Task: estimate the PBE result for MoNi6Si6 (P6/mmm, #191) (+2.4% biaxial strain in (0001), no Poisson relaxation) (remark: doubtful).
Answer: density of states within about 0.4 eV of the Fermi level 0.444 states/eV per atom